DFT results

Crystal  System  Theory  Remark  Vertical ionization energy [eV]
gaseous CuF2  name: copper difluoride  r2SCAN-D4//ωB97X-D3(BJ)  an electronic state is unsure  12.23